loss of the cyclo-CH2CHCHCHCHCH ligand from Ru(cyclo-CH2CHCHCHCHCH)(CO)3* to the Ru(10-15) surface, leaving Ru(CO)3* by harmonic transition-state theory on r²SCAN+rVV10//rev-vdW-DF2 (remark: the same calculation in rev-vdW-DF2 missed its lab check on barriers) → lg(k_fwd/s⁻¹) at 200 °C 9.1, lg(k_fwd/s⁻¹) at 300 °C 9.8, lg(k_fwd/s⁻¹) at 400 °C 10.3, log10 of the reverse reaction rate per site in s⁻¹ at unit coverages and 300 °C 0.6